Simulation summary

- Bi₂MnTiO₆ (Pc, #7): r2SCAN+U modulus of elasticity in shear 29 GPa, Young's modulus E 75 GPa
- FeNi6Zn (Fm-3m): DFT-PBEsol intrinsic (phonon-limited) resistivity along the easy transport direction at 300 K 3.70 uOhm cm, average current spin polarisation with electron–phonon scattering alone 75 %, unsigned mean current spin polarisation with phonon scattering alone 75 %, maximum spin polarization of the phonon-limited current over all directions 75 %